DFT results

[rev-vdW-DF2] tBuSH adsorbed on bare Cu(111), molecular adsorbate, areal density 1.14 nm⁻²: shortest S(adsorbate)-Cu(surface) bond length = 2.34 Å